Crystal	Space group	System	Theory	Remark	Result
SnGe2SiO8	Cmm2	-	MACE-MPA-0+D3(BJ) (machine-learned potential)	-	volume 9.8 Å³/atom
ordered CdS0.75Se0.25	No. 160	-1% (0001) biaxial strain	DFT (PBE)	-	hole mass (harmonic mean over directions) 0.316 m_e; energy relative to the unstrained cell 1.827 meV/atom; mean in-plane stress, positive in tension -0.913 GPa
InAl2As2Sb	No. 44	-	DFT (PBEsol)	-	volume 26.4 Å³/atom
YSc2In2N5	No. 44	-	SevenNet-l3i5 (machine-learned potential)	-	shear modulus (Hill average) 89.88 GPa; Young's modulus (Hill average) 228.8 GPa; Poisson's ratio (Hill average) 0.273; longitudinal speed of sound in a polycrystal 6.819 km/s; transverse speed of sound in a polycrystal 3.813 km/s; elastic Debye temperature 539.5 K
MgCd3Zn2Te6	No. 156	-2% (0001) biaxial strain	PBE0@PBE	-	calculated smallest direct gap 2.390 eV
ordered Hf0.5Ti0.5B	No. 26	+2% uniaxial deformation along [100], cell otherwise fixed	rSCAN	-	density of states within about 0.2 eV of the Fermi level 0.450 states/eV per atom
ordered Sn0.1Si0.4Ge0.5	No. 44	-	r2SCAN meta-GGA	doubtful	mean electron mass 0.26 m_e
GeSe2	No. 122	uniaxially strained by +3% along [001]	DFT (PBE)	-	volume 29.3 Å³/atom
SrPbTi2O6	No. 123	+2% (001) biaxial strain	r2SCAN meta-GGA	-	strain normal to the (001) plane -1.330 %
Ag2CuAl	I-4m2	-	r²SCAN+rVV10	-	energy of formation -0.02 eV/atom
Sr2MgWO6	Fm-3m	+1.2% biaxial strain in the (001) plane	PET-MAD-S 1.6 (machine-learned potential)	-	energy relative to the unstrained cell 2.983 meV/atom; mean in-plane stress, positive in tension 3.195 GPa
Co2RuO4	Imma	-	DFT (PBE)	-	energy of formation -0.86 eV/atom